Relaxed structures from a DFT study of interstitial H near the interface of Al2O3 on As-terminated GaAs(001)

They can include metastable forms and reference structures, such as a clean host or a free molecule. Learned potentials proposed many of the starting structures, and made any amorphous part.

A periodic cell (Al56As56Ga48H5O78, charge -1), relaxed in r2SCAN:
243
Lattice="11.3358 0 0 0 11.3358 0 -0.0883 -0.3394 31.3893" pbc="T T T"
As 9.588 3.49 0.067
As 0.877 0.41 0.344
As 1.171 6.573 0.317
As 7.561 7.37 0.322
As 3.668 3.606 0.458
H 0.106 5.512 0.539
As 10.32 10.032 0.566
As 4.849 10.185 0.742
As 6.556 0.624 0.939
Ga 8.587 5.327 1.408
Ga 11.166 2.566 1.617
Ga 2.724 5.343 1.806
Ga 0.046 8.099 1.837
Ga 5.4 2.71 1.856
Ga 5.907 8.231 1.891
Ga 2.754 11.059 1.882
Ga 8.575 10.979 2.078
As 7.1 4.019 3.058
As 4.26 6.811 3.117
As 1.299 3.891 3.202
As 9.845 6.713 3.153
As 4.119 1.177 3.331
As 9.947 1.196 3.299
As 1.446 9.53 3.272
As 7.15 9.583 3.474
Ga 5.662 5.368 4.535
Ga 8.436 2.609 4.601
Ga 11.261 5.328 4.599
Ga 0.003 11.01 4.646
Ga 2.704 2.573 4.706
Ga 2.875 8.135 4.656
Ga 8.548 8.081 4.733
Ga 5.605 11.066 4.695
As 7.06 1.156 6.047
As 4.226 3.983 6.02
As 1.399 6.724 6.025
As 1.369 1.087 6.11
As 9.857 3.958 6.077
As 7.036 6.724 6.082
As 4.221 9.602 6.088
As 9.94 9.584 6.075
Ga 5.625 2.56 7.447
Ga 8.482 11.027 7.443
Ga 11.271 2.512 7.479
Ga 8.452 5.339 7.508
Ga 2.812 5.354 7.474
Ga 0.02 8.162 7.459
Ga 5.648 8.187 7.478
Ga 2.805 11.016 7.508
As 4.239 1.125 8.88
As 9.874 1.093 8.903
As 1.382 3.922 8.88
As 7.033 3.929 8.912
As 4.221 6.783 8.896
As 9.901 6.774 8.873
As 1.395 9.573 8.902
As 7.071 9.61 8.878
Ga 2.807 2.518 10.303
Ga 8.453 2.511 10.314
Ga 11.293 5.341 10.287
Ga 5.64 5.376 10.308
Ga 2.808 8.181 10.329
Ga 8.487 8.182 10.293
Ga 11.292 10.977 10.295
Ga 5.666 11.051 10.29
As 1.387 1.059 11.677
As 4.223 3.969 11.709
As 9.837 3.971 11.711
As 1.381 6.731 11.718
As 7.082 6.767 11.731
As 4.238 9.637 11.69
As 9.867 9.582 11.741
As 7.082 1.093 11.756
Ga 11.246 2.472 13.006
Ga 5.683 2.591 13.102
Ga 11.261 8.107 13.114
Ga 5.68 8.245 13.076
Ga 2.829 11.029 13.136
Ga 2.793 5.337 13.165
Ga 8.446 5.356 13.238
Ga 8.486 11 13.211
As 1.348 3.791 14.431
As 9.947 1.113 14.534
As 4.254 1.212 14.475
As 4.284 6.841 14.494
As 1.378 9.518 14.459
As 7.031 9.566 14.614
As 7.031 3.915 14.675
As 9.907 6.749 14.665
Ga 11.22 5.052 15.908
Ga 2.826 8.202 15.921
Ga 0.11 11.004 15.899
Ga 5.653 11.16 15.899
Ga 2.793 2.517 15.977
Ga 5.483 5.337 16.011
Ga 8.523 2.449 16.068
Ga 8.541 8.249 16.112
As 1.915 6.083 17.002
As 9.572 10.177 17.135
As 3.695 10.232 17.154
As 1.848 0.642 17.39
As 3.699 4.361 17.421
As 7.028 1.051 17.532
As 10.113 3.597 17.495
As 7.057 6.711 17.471
H 5.933 2.141 17.701
H 1.431 6.313 18.417
Al 8.68 5.215 18.577
Al 10.034 9.863 19.403
Al 4.243 10.308 19.502
O 9.741 6.115 19.65
Al 6.386 7.435 19.673
O 10.897 8.344 19.919
O 5.079 8.787 19.998
O 5.318 0.326 20.101
O 8.395 10.148 20.096
O 8.171 4.36 20.152
O 2.224 7.505 20.207
O 2.577 10.327 20.186
Al 7.264 0.144 20.29
O 2.732 1.98 20.295
O 5.087 6.306 20.303
Al 1.478 0.576 20.437
Al 1.184 9.08 20.383
O 0.065 10.662 20.398
O 8.247 1.618 20.547
O 5.47 3.276 20.456
Al 4.444 1.821 20.615
O 0.263 1.966 20.595
O 0.36 4.634 20.61
Al 3.936 7.6 20.663
Al 7.239 3.088 20.829
O 2.838 4.671 20.761
Al 1.561 5.911 20.774
O 7.743 7.75 20.752
Al 1.537 3.272 20.949
Al 9.898 4.764 20.896
Al 9.6 7.43 20.873
Al 4.592 4.779 21.094
Al 9.988 1.654 21.267
Al 7.87 9.234 21.831
O 9.694 3.263 22.032
O 9.795 6.084 22.12
O 9.606 8.913 22.106
O 7.221 10.926 22.117
O 1.054 9.049 22.159
O 1.745 0.628 22.312
O 4.404 1.667 22.383
O 3.756 7.785 22.391
Al 10.93 10.124 22.393
O 10.136 0.399 22.483
O 1.363 6.363 22.496
O 7.012 2.865 22.608
O 4.841 4.962 22.758
O 1.491 3.439 22.896
Al 2.08 7.917 23.012
O 4.176 10.274 22.97
Al 3.357 0.373 23.055
O 6.687 8.544 23.143
Al 4.941 8.817 23.256
Al 8.604 3.038 23.408
Al 5.583 2.296 23.509
Al 1.339 1.808 23.627
Al 1.356 5.065 23.709
Al 7.568 0.142 23.772
Al 9.62 5.969 23.844
O 8.634 1.519 24.23
O 11.22 10.325 24.187
O 8.592 4.541 24.256
O 6.048 0.797 24.422
O 8.789 7.4 24.399
O 2.722 1.095 24.547
Al 4.659 5.104 24.487
Al 10.065 0.395 24.577
O -0.056 1.802 24.642
O 11.15 5.398 24.636
O 2.78 5.608 24.602
O 8.696 10.37 24.573
O 5.038 3.334 24.745
O 2.074 8.492 24.668
Al 6.755 7.671 24.785
O 4.937 8.236 24.922
O 6.355 5.953 24.975
Al 9.136 8.841 25.355
Al 0.776 9.501 25.41
Al 7.638 4.949 25.703
Al 3.488 8.938 25.829
O 4.197 10.549 26.034
Al 5.578 0.271 26.076
O 7.581 8.478 26.245
Al 2.795 0.542 26.287
O 10.732 8.692 26.284
O 4.263 4.96 26.398
Al 2.805 5.911 26.406
O 1.85 10.334 26.44
O 10.28 0.464 26.496
Al -0.059 1.972 26.457
Al 5.058 3.374 26.52
Al 10.842 5.114 26.478
O 9.046 5.695 26.549
O 6.872 3.738 26.686
O 4.471 1.549 26.811
O 1.665 1.907 26.833
O 10.532 3.465 26.934
O 6.979 -0.064 26.952
O 1.186 5.498 26.958
O 3.193 7.594 26.972
Al 7.675 8.359 27.98
H 5.152 3.416 28.059
Al 11.085 8.581 28.109
Al 10.289 0.229 28.27
Al 8.797 5.62 28.327
O 7.382 6.692 28.469
Al 1.705 2.306 28.637
Al 6.724 3.504 28.573
O 10.517 5.521 28.61
O 9.371 8.526 28.615
Al 6.925 0.077 28.675
Al 4.417 1.385 28.724
O 11.113 1.722 28.674
O 1.033 7.527 28.659
O 0.132 10.238 28.671
O 8.428 3.993 28.834
Al 2.959 7.603 28.776
O 2.584 0.664 28.858
O 3.399 2.907 28.899
Al 1.028 5.638 28.871
O 5.097 -0.284 28.987
O 6.318 1.808 29.012
Al 10.434 3.498 29.019
O 8.784 -0.082 29.133
O 2.904 5.782 29.055
O 0.913 3.837 29.174
O 7.069 9.469 29.237
O 4.825 7.732 29.324
O 2.911 9.307 29.409
O 5.676 4.845 29.509
Al 1.714 10.618 29.497
Al 3.923 4.401 29.709
Al 4.722 9.501 29.738
Al 6.111 6.536 29.773
Al 8.769 9.632 29.98
H 6.804 0.51 30.876

A periodic cell (Al56As56Ga48H5O78, charge -1), relaxed in r2SCAN:
243
Lattice="11.3358 0 0 0 11.3358 0 -0.0883 -0.3394 31.3893" pbc="T T T"
As 9.655 3.523 0.055
As 0.894 0.452 0.334
As 1.167 6.554 0.307
As 7.585 7.401 0.293
As 3.658 3.583 0.351
H 0.099 5.501 0.559
As 10.363 10.044 0.557
As 4.859 10.19 0.727
As 6.58 0.616 0.936
Ga 8.653 5.345 1.399
Ga 11.188 2.555 1.612
Ga 5.415 2.718 1.792
Ga 2.732 5.324 1.755
Ga 0.074 8.115 1.823
Ga 5.922 8.248 1.877
Ga 2.766 11.074 1.862
Ga 8.613 10.972 2.076
As 7.112 4.033 3.012
As 9.874 6.733 3.146
As 4.278 6.795 3.075
As 1.328 3.883 3.183
As 4.137 1.199 3.297
As 9.964 1.202 3.298
As 1.473 9.539 3.259
As 7.17 9.587 3.463
Ga 5.678 5.366 4.511
Ga 8.44 2.617 4.576
Ga 11.289 5.33 4.579
Ga 2.897 8.129 4.627
Ga 0.02 11.01 4.638
Ga 2.725 2.576 4.697
Ga 8.563 8.084 4.729
Ga 5.62 11.079 4.671
As 7.07 1.164 6.03
As 4.242 3.988 6.007
As 1.418 6.729 6.008
As 1.386 1.089 6.097
As 9.87 3.963 6.05
As 7.046 6.721 6.065
As 4.237 9.605 6.06
As 9.954 9.587 6.067
Ga 5.635 2.561 7.437
Ga 0.032 8.16 7.448
Ga 8.491 11.03 7.431
Ga 11.279 2.513 7.461
Ga 8.465 5.338 7.492
Ga 2.824 5.355 7.462
Ga 5.658 8.189 7.461
Ga 2.817 11.011 7.493
As 4.247 1.123 8.867
As 9.882 1.095 8.889
As 1.388 3.923 8.865
As 7.044 3.93 8.899
As 4.229 6.786 8.883
As 9.91 6.773 8.86
As 1.404 9.572 8.89
As 7.078 9.611 8.864
Ga 2.81 2.514 10.291
Ga 8.458 2.508 10.306
Ga 11.297 5.336 10.279
Ga 5.645 5.375 10.297
Ga 2.813 8.178 10.322
Ga 8.491 8.18 10.282
Ga 5.67 11.047 10.282
Ga 11.296 10.975 10.285
As 1.389 1.056 11.667
As 7.084 1.088 11.747
As 4.226 3.966 11.696
As 9.839 3.968 11.704
As 1.382 6.728 11.709
As 7.084 6.766 11.722
As 4.24 9.634 11.683
As 9.868 9.58 11.73
Ga 11.243 2.464 13.002
Ga 5.681 2.585 13.093
Ga 11.258 8.101 13.108
Ga 5.678 8.24 13.073
Ga 2.826 11.024 13.131
Ga 2.792 5.332 13.158
Ga 8.443 5.351 13.232
Ga 8.483 10.992 13.207
As 1.343 3.786 14.422
As 9.941 1.105 14.531
As 4.252 1.207 14.468
As 4.281 6.835 14.49
As 1.372 9.512 14.453
As 7.025 9.56 14.615
As 7.026 3.909 14.668
As 9.899 6.745 14.661
Ga 11.21 5.044 15.902
Ga 2.821 8.198 15.917
Ga 0.1 10.994 15.9
Ga 5.647 11.157 15.902
Ga 2.784 2.508 15.969
Ga 5.478 5.328 16.011
Ga 8.514 2.44 16.068
Ga 8.53 8.239 16.12
As 1.908 6.073 16.991
As 9.562 10.165 17.142
As 3.683 10.229 17.151
As 1.837 0.639 17.382
As 3.69 4.35 17.418
As 7.014 1.052 17.54
As 10.107 3.587 17.49
As 7.046 6.688 17.482
H 5.92 2.143 17.696
H 1.424 6.301 18.406
Al 8.662 5.181 18.595
Al 9.992 9.842 19.419
Al 4.202 10.293 19.508
O 9.715 6.079 19.679
Al 6.346 7.409 19.68
O 10.847 8.317 19.926
O 5.035 8.761 19.986
O 5.274 0.313 20.116
O 8.355 10.14 20.109
O 8.148 4.316 20.163
O 2.183 7.469 20.206
O 2.534 10.297 20.189
Al 7.219 0.129 20.32
O 2.686 1.943 20.324
O 5.055 6.279 20.334
Al 1.138 9.048 20.383
O 0.027 10.631 20.412
Al 1.433 0.542 20.483
O 5.436 3.263 20.479
O 8.199 1.599 20.609
Al 4.406 1.811 20.639
O 0.214 1.931 20.64
O 0.321 4.593 20.636
Al 3.896 7.577 20.659
O 2.81 4.634 20.798
Al 1.527 5.869 20.773
O 7.702 7.734 20.752
Al 7.198 3.076 20.881
Al 9.856 4.73 20.93
Al 9.551 7.397 20.893
Al 1.495 3.231 20.991
Al 4.563 4.757 21.144
Al 9.942 1.629 21.327
Al 7.827 9.212 21.848
O 9.644 3.244 22.088
O 9.56 8.876 22.111
O 7.16 10.9 22.125
O 9.697 6.041 22.151
O 1.017 9.01 22.158
O 1.712 0.586 22.347
O 4.366 1.688 22.41
O 3.726 7.755 22.387
Al 10.889 10.07 22.41
O 10.115 0.353 22.517
O 1.329 6.32 22.488
O 6.952 2.894 22.663
O 4.843 4.878 22.817
O 1.441 3.387 22.925
Al 2.045 7.869 22.997
O 4.155 10.253 22.975
Al 3.349 0.364 23.056
O 6.653 8.508 23.145
Al 4.907 8.786 23.266
Al 8.545 3.029 23.464
Al 5.478 2.409 23.574
Al 1.29 1.76 23.676
Al 1.331 5.027 23.709
Al 7.495 0.156 23.768
Al 9.523 5.92 23.879
O 8.598 1.493 24.237
O 11.137 10.21 24.217
O 6.001 0.867 24.429
O 8.518 4.485 24.391
O 8.77 7.393 24.425
O 8.612 10.346 24.541
Al 10.007 0.336 24.589
O 2.714 1.07 24.553
Al 4.657 5.146 24.558
O 11.104 5.382 24.591
O 2.745 5.577 24.61
O 11.247 1.698 24.71
O 2.041 8.406 24.651
Al 6.753 7.66 24.798
O 4.884 3.363 24.873
O 4.903 8.197 24.927
O 6.372 5.943 24.989
Al 9.138 8.854 25.346
Al 0.753 9.402 25.41
Al 3.452 8.95 25.828
Al 7.513 4.888 25.858
O 4.248 10.538 26.01
Al 5.587 0.328 26.081
Al 2.809 0.422 26.222
O 7.579 8.494 26.251
O 10.716 8.665 26.335
Al 10.845 5.115 26.389
Al 2.757 5.987 26.386
O 1.931 10.181 26.392
O 10.156 0.326 26.494
O 4.321 5.221 26.453
Al 11.158 1.847 26.572
H 2.707 3.445 26.608
Al 4.494 3.443 26.647
O 9.036 5.64 26.605
O 1.526 1.499 26.911
O 4.432 1.504 26.859
O 10.639 3.484 26.854
O 6.533 3.811 26.909
O 1.107 5.673 26.947
O 6.994 0.003 26.962
O 3.14 7.653 26.995
Al 7.709 8.347 27.968
Al 2.144 2.606 28.182
Al 11.112 8.65 28.161
Al 10.162 0.171 28.289
Al 8.868 5.618 28.384
O 3.932 3.175 28.544
O 7.432 6.682 28.47
O 10.752 1.748 28.557
Al 6.951 0.1 28.678
Al 6.805 3.552 28.658
O 1.032 7.584 28.746
O 9.385 8.546 28.656
O 0.18 10.331 28.664
Al 4.526 1.385 28.767
O 8.485 3.981 28.828
O 10.56 5.45 28.755
Al 2.93 7.693 28.783
Al 1.044 5.671 28.858
O 5.175 -0.259 29.023
O 2.741 0.985 29.032
O 6.305 1.893 28.998
Al 10.53 3.475 28.97
O 1.087 3.783 28.987
O 2.903 5.843 29.073
O 8.702 -0.168 29.221
O 7.003 9.377 29.234
O 4.794 7.731 29.347
O 2.955 9.462 29.337
O 5.727 4.861 29.453
Al 1.784 10.841 29.455
Al 3.98 4.531 29.729
Al 6.139 6.576 29.735
Al 4.79 9.507 29.718
Al 8.677 9.529 30.071
H 6.844 0.485 30.874

A periodic cell (Al56As56Ga48H5O78, charge -1), relaxed in r2SCAN:
243
Lattice="11.3358 0 0 0 11.3358 0 -0.0883 -0.3394 31.3893" pbc="T T T"
As 9.543 3.44 0.243
As 3.659 3.583 0.252
As 1.131 6.572 0.325
As 7.461 7.258 0.305
As 0.82 0.399 0.413
H 0.065 5.513 0.555
As 10.266 10.029 0.56
As 4.835 10.166 0.722
As 6.54 0.608 0.922
Ga 8.513 5.308 1.477
Ga 11.157 2.513 1.728
Ga 2.715 5.291 1.705
Ga 5.36 2.702 1.755
Ga 0.006 8.086 1.846
Ga 5.864 8.184 1.868
Ga 2.73 11.025 1.892
Ga 8.546 10.956 2.091
As 7.034 3.975 3.064
As 4.221 6.756 3.086
As 1.331 3.867 3.189
As 9.812 6.7 3.163
As 4.106 1.176 3.29
As 1.418 9.5 3.28
As 9.91 1.144 3.355
As 7.114 9.541 3.454
Ga 5.622 5.34 4.536
Ga 8.388 2.576 4.614
Ga 11.258 5.305 4.578
Ga 2.845 8.081 4.641
Ga 2.706 2.544 4.71
Ga 8.52 8.065 4.742
Ga 5.584 11.045 4.667
Ga 11.321 10.968 4.677
As 4.208 3.955 6.034
As 1.377 6.69 6.029
As 1.361 1.063 6.109
As 7.027 1.117 6.054
As 9.843 3.933 6.055
As 7.01 6.695 6.076
As 9.916 9.55 6.094
As 4.197 9.572 6.057
Ga 5.608 2.529 7.458
Ga 11.254 2.489 7.472
Ga 2.791 5.325 7.483
Ga 8.442 5.315 7.497
Ga 0.001 8.127 7.469
Ga 5.626 8.167 7.468
Ga 2.795 10.983 7.501
Ga 8.461 11 7.453
As 4.223 1.092 8.882
As 9.862 1.07 8.9
As 1.363 3.894 8.884
As 7.027 3.903 8.906
As 9.885 6.742 8.877
As 4.205 6.761 8.892
As 1.384 9.545 8.9
As 7.051 9.581 8.879
Ga 2.794 2.49 10.304
Ga 8.445 2.488 10.318
Ga 11.28 5.314 10.296
Ga 5.633 5.355 10.301
Ga 2.798 8.157 10.334
Ga 8.473 8.156 10.294
Ga 5.655 11.025 10.297
Ga 11.283 10.953 10.293
As 1.378 1.032 11.678
As 4.218 3.945 11.701
As 9.827 3.945 11.719
As 1.373 6.705 11.721
As 7.072 6.743 11.732
As 4.23 9.611 11.697
As 9.86 9.557 11.737
As 7.075 1.067 11.758
Ga 11.242 2.447 13.011
Ga 5.676 2.571 13.101
Ga 11.255 8.085 13.119
Ga 5.677 8.223 13.085
Ga 2.823 11.008 13.143
Ga 2.795 5.314 13.165
Ga 8.437 5.336 13.242
Ga 8.484 10.975 13.214
As 1.351 3.767 14.428
As 9.946 1.086 14.535
As 4.252 1.193 14.477
As 4.283 6.817 14.501
As 1.377 9.493 14.463
As 7.032 9.542 14.622
As 7.025 3.894 14.676
As 9.898 6.729 14.668
Ga 11.222 5.032 15.899
Ga 2.832 8.187 15.928
Ga 0.109 10.977 15.905
Ga 5.662 11.148 15.901
Ga 2.79 2.495 15.985
Ga 5.481 5.312 16.023
Ga 8.522 2.427 16.066
Ga 8.539 8.228 16.133
As 1.909 6.07 16.998
As 9.572 10.16 17.148
As 3.715 10.21 17.159
As 1.854 0.612 17.391
As 3.689 4.347 17.431
As 7.034 1.043 17.535
As 10.13 3.566 17.48
As 7.062 6.672 17.496
H 5.937 2.132 17.692
H 1.413 6.301 18.409
Al 8.716 5.188 18.576
Al 10.07 9.858 19.416
Al 4.284 10.268 19.513
O 9.786 6.098 19.633
Al 6.433 7.389 19.717
O 10.939 8.33 19.903
O 5.11 8.728 19.989
O 5.35 0.296 20.114
O 8.437 10.15 20.12
O 8.227 4.341 20.151
O 2.282 7.466 20.201
O 2.612 10.288 20.168
Al 7.295 0.131 20.342
O 2.773 1.962 20.251
Al 1.526 0.548 20.436
Al 1.231 9.047 20.378
O 0.111 10.635 20.413
O 5.528 3.254 20.452
O 5.176 6.256 20.458
O 8.281 1.606 20.585
Al 4.484 1.806 20.607
O 0.304 1.938 20.621
O 0.424 4.604 20.573
Al 3.984 7.553 20.687
O 2.921 4.652 20.806
Al 1.623 5.874 20.767
O 7.794 7.746 20.763
Al 7.293 3.084 20.856
Al 1.591 3.241 20.939
Al 9.957 4.749 20.886
Al 9.642 7.418 20.855
Al 4.659 4.707 21.187
Al 10.026 1.647 21.304
Al 7.919 9.23 21.866
O 9.743 3.269 22.049
O 9.84 6.079 22.098
O 9.654 8.887 22.104
O 7.242 10.916 22.14
O 1.102 8.999 22.154
O 1.844 0.598 22.285
O 4.415 1.743 22.376
O 3.811 7.732 22.414
Al 10.982 10.087 22.382
O 10.178 0.359 22.482
O 1.43 6.306 22.48
O 7.054 2.952 22.633
O 1.575 3.418 22.863
O 4.934 4.559 22.904
O 4.262 10.264 22.864
Al 3.476 0.378 23.045
Al 2.122 7.856 23.012
O 6.725 8.512 23.15
Al 4.982 8.807 23.254
Al 8.636 3.09 23.432
Al 5.465 2.67 23.483
Al 1.426 1.788 23.577
Al 1.493 5.023 23.722
Al 7.51 0.24 23.781
Al 9.682 6.004 23.82
O 8.673 1.547 24.199
O 11.209 10.262 24.192
O 8.665 4.588 24.305
O 6.002 0.971 24.356
O 8.849 7.418 24.421
Al 10.061 0.374 24.501
O 2.746 1.029 24.531
O 0.007 1.716 24.54
O 11.247 5.441 24.557
O 2.89 5.743 24.579
O 2.092 8.464 24.646
O 8.661 10.41 24.557
Al 4.734 5.096 24.694
Al 6.775 7.689 24.809
O 4.959 8.227 24.922
O 4.886 3.313 24.99
O 6.399 5.961 25.003
Al 9.156 8.893 25.348
Al 0.791 9.443 25.398
H 2.372 3.475 25.725
Al 7.717 4.99 25.78
Al 3.5 8.96 25.808
O 4.245 10.557 25.909
Al 5.531 0.425 25.979
Al 2.783 0.414 26.22
Al -0.021 1.965 26.298
Al 10.926 5.105 26.323
O 7.609 8.503 26.257
O 10.737 8.743 26.314
Al 2.75 6.035 26.392
O 1.924 10.197 26.446
O 10.265 0.529 26.494
Al 3.854 3.292 26.481
O 4.197 5.069 26.55
O 9.2 5.727 26.616
O 10.694 3.478 26.718
O 4.263 1.466 26.826
O 6.96 3.894 26.818
O 6.918 0.077 26.883
O 1.565 1.578 26.968
O 1.121 5.679 27.001
O 3.177 7.676 26.987
Al 7.722 8.373 27.993
Al 11.109 8.731 28.13
Al 10.279 0.391 28.276
O 3.495 3.131 28.38
Al 8.883 5.585 28.375
Al 6.828 3.579 28.51
O 7.471 6.701 28.486
Al 6.879 0.2 28.591
Al 1.594 2.326 28.643
O 9.393 8.663 28.627
Al 4.358 1.424 28.721
O 1.012 7.649 28.723
O 0.16 10.402 28.688
O 11.05 1.863 28.847
Al 2.935 7.711 28.775
O 6.152 1.976 28.877
Al 0.996 5.738 28.926
O 5.103 -0.212 28.985
O 8.504 3.977 28.968
O 10.518 5.486 28.95
O 8.726 0.055 29.088
O 2.866 5.904 29.084
O 2.612 0.902 29.209
O 5.628 4.827 29.247
O 7.057 9.517 29.205
O 1.009 3.895 29.253
O 4.841 7.773 29.276
Al 10.473 3.59 29.411
O 2.943 9.429 29.395
Al 3.879 4.479 29.529
Al 1.731 10.734 29.597
Al 6.092 6.508 29.668
Al 4.789 9.54 29.705
Al 8.745 9.78 29.931
H 6.818 0.448 30.852

A periodic cell (Al56As56Ga48H5O78, charge -1), relaxed in r2SCAN:
243
Lattice="11.3358 0 0 0 11.3358 0 -0.0883 -0.3394 31.3893" pbc="T T T"
As 9.619 3.448 0.049
As 3.68 3.478 0.341
As 7.555 7.308 0.328
As 0.901 0.398 0.366
As 1.066 6.472 0.367
As 10.345 10.024 0.568
H 11.324 5.449 0.664
As 4.868 10.136 0.725
As 6.58 0.569 0.938
Ga 8.582 5.267 1.398
Ga 11.155 2.502 1.627
Ga 2.72 5.235 1.728
Ga 5.41 2.644 1.816
Ga 0.024 8.085 1.853
Ga 5.901 8.168 1.879
Ga 2.772 11.014 1.881
Ga 8.587 10.925 2.092
As 7.09 3.969 3.036
As 4.242 6.732 3.066
As 9.832 6.673 3.147
As 1.31 3.828 3.178
As 4.132 1.137 3.317
As 9.943 1.149 3.312
As 1.455 9.49 3.267
As 7.145 9.525 3.464
Ga 5.653 5.322 4.514
Ga 8.425 2.566 4.597
Ga 11.274 5.29 4.574
Ga 2.875 8.067 4.63
Ga 0.009 10.967 4.649
Ga 2.712 2.526 4.699
Ga 8.543 8.036 4.737
Ga 5.613 11.02 4.686
As 7.056 1.115 6.042
As 4.225 3.944 6.009
As 1.398 6.681 6.013
As 1.373 1.048 6.103
As 9.86 3.923 6.051
As 7.024 6.677 6.067
As 9.939 9.543 6.069
As 4.218 9.551 6.059
Ga 5.624 2.522 7.442
Ga 8.484 10.991 7.439
Ga 11.27 2.479 7.466
Ga 2.812 5.316 7.468
Ga 8.454 5.302 7.492
Ga 0.02 8.123 7.452
Ga 5.644 8.149 7.467
Ga 2.809 10.97 7.494
As 4.236 1.087 8.865
As 9.873 1.063 8.891
As 1.378 3.89 8.869
As 7.035 3.896 8.897
As 9.897 6.74 8.858
As 4.216 6.751 8.886
As 1.394 9.54 8.891
As 7.067 9.576 8.865
Ga 2.805 2.486 10.292
Ga 8.454 2.483 10.309
Ga 5.642 5.347 10.296
Ga 11.29 5.312 10.28
Ga 2.806 8.152 10.326
Ga 8.486 8.152 10.282
Ga 5.665 11.02 10.282
Ga 11.293 10.95 10.287
As 1.384 1.036 11.666
As 7.079 1.066 11.744
As 4.222 3.942 11.692
As 9.833 3.948 11.705
As 1.373 6.706 11.708
As 7.081 6.742 11.718
As 4.236 9.612 11.682
As 9.863 9.557 11.726
Ga 11.247 2.454 13.002
Ga 5.68 2.568 13.093
Ga 11.254 8.086 13.111
Ga 5.683 8.222 13.069
Ga 2.826 11.01 13.129
Ga 2.795 5.317 13.152
Ga 8.441 5.337 13.235
Ga 8.485 10.978 13.203
As 1.349 3.78 14.421
As 1.375 9.5 14.447
As 9.945 1.093 14.521
As 4.246 1.197 14.466
As 4.281 6.823 14.477
As 7.027 9.551 14.607
As 7.023 3.898 14.664
As 9.893 6.738 14.664
Ga 11.222 5.046 15.899
Ga 2.825 8.188 15.908
Ga 0.11 10.988 15.891
Ga 5.643 11.145 15.892
Ga 2.786 2.506 15.975
Ga 5.47 5.32 16.004
Ga 8.519 2.43 16.055
Ga 8.526 8.242 16.125
As 1.908 6.091 16.995
As 9.575 10.169 17.137
As 3.69 10.215 17.153
As 1.845 0.633 17.378
As 3.683 4.362 17.425
As 7.016 1.045 17.514
As 10.114 3.584 17.47
As 7.018 6.7 17.471
H 5.92 2.136 17.661
H 1.463 6.368 18.407
Al 8.676 5.211 18.53
Al 10.047 9.899 19.416
Al 4.218 10.285 19.515
O 9.743 6.123 19.587
Al 6.347 7.411 19.688
O 10.893 8.37 19.931
O 5.022 8.738 19.996
O 5.302 0.308 20.091
O 8.159 4.349 20.082
O 8.408 10.168 20.097
O 2.556 10.338 20.195
Al 7.262 0.144 20.302
O 2.713 2.018 20.305
O 2.194 7.487 20.287
O 5.473 3.26 20.394
O 5.106 6.274 20.449
Al 1.177 9.091 20.434
O 0.058 10.688 20.439
Al 1.476 0.604 20.504
O 8.275 1.603 20.498
Al 4.433 1.815 20.591
O 0.262 1.995 20.67
O 0.342 4.667 20.683
Al 3.91 7.56 20.723
O 7.718 7.798 20.703
Al 7.254 3.062 20.773
Al 9.552 7.446 20.807
O 2.837 4.726 20.898
Al 9.86 4.773 20.864
Al 1.523 5.936 20.946
Al 1.528 3.307 21.057
Al 4.603 4.707 21.145
Al 9.975 1.67 21.3
Al 7.867 9.253 21.835
O 9.625 3.289 22.018
O 9.549 6.1 22.029
O 9.591 8.911 22.111
O 7.214 10.94 22.113
O 1.063 9.082 22.209
O 1.786 0.658 22.353
O 4.396 1.74 22.358
Al 10.906 10.124 22.421
O 10.13 0.417 22.522
O 7.02 2.789 22.531
O 3.758 7.772 22.451
O 1.225 6.44 22.629
O 4.965 4.506 22.838
O 4.202 10.3 22.903
O 1.509 3.503 22.985
Al 3.435 0.428 23.066
Al 2.079 7.939 23.1
O 6.695 8.515 23.113
Al 4.965 8.854 23.238
Al 5.464 2.671 23.418
Al 8.543 3.073 23.404
Al 1.388 1.861 23.649
Al 9.292 5.902 23.716
Al 7.511 0.251 23.757
Al 1.226 5.174 23.919
O 10.676 4.94 24.218
O 11.146 10.296 24.225
O 8.643 1.581 24.264
O 8.178 4.541 24.259
O 5.993 0.904 24.382
O 2.958 5.764 24.422
O 8.727 7.403 24.425
O 2.799 1.168 24.548
Al 10.047 0.432 24.58
Al 4.618 5.092 24.578
O 8.638 10.428 24.567
O 0.01 1.765 24.684
O 2.136 8.645 24.714
Al 6.776 7.714 24.814
O 5.016 8.347 24.93
O 5.064 3.358 24.958
O 6.222 6.026 25.094
Al 9.167 8.9 25.32
Al 0.795 9.598 25.457
O 0.91 5.805 25.682
Al 7.401 4.907 25.83
Al 3.588 8.931 25.827
Al 5.591 0.344 26.013
Al 10.695 5.009 26.026
O 4.186 10.587 26.052
Al 2.839 0.589 26.243
Al 2.591 5.978 26.306
O 7.634 8.521 26.276
O 10.755 8.751 26.316
O 10.283 0.525 26.53
Al 0.028 1.978 26.483
O 4.037 4.976 26.459
O 8.988 5.552 26.527
O 1.747 10.549 26.504
Al 4.726 3.398 26.727
O 1.779 1.986 26.847
O 6.978 0.036 26.936
O 4.486 1.539 26.869
O 10.736 3.543 26.938
O 6.531 3.869 27.008
O 3.171 7.623 26.959
H 1.823 5.373 27.647
Al 7.765 8.374 27.998
Al 11.16 8.636 28.124
Al 10.357 0.298 28.287
Al 8.954 5.619 28.321
O 3.781 3.161 28.517
O 7.52 6.69 28.483
Al 6.983 0.13 28.649
O 11.224 1.791 28.645
Al 1.841 2.421 28.597
O 9.451 8.576 28.647
Al 6.88 3.565 28.747
O 1.099 7.568 28.69
O 0.196 10.304 28.72
Al 4.495 1.403 28.77
O 8.57 3.982 28.818
O 10.634 5.512 28.768
Al 3.034 7.649 28.765
O 5.189 -0.232 29.027
O 6.295 1.926 29.007
Al 10.603 3.575 29.045
O 8.832 0.006 29.134
O 2.701 0.881 29.065
Al 1.133 5.725 29.156
O 4.959 7.804 29.2
O 7.155 9.516 29.23
O 1.106 3.857 29.311
O 2.999 9.397 29.356
O 5.744 4.839 29.454
O 3.036 5.975 29.489
Al 1.799 10.719 29.51
Al 6.179 6.563 29.715
Al 4.816 9.529 29.71
Al 3.993 4.489 29.756
Al 8.842 9.713 29.96
H 6.861 0.443 30.879
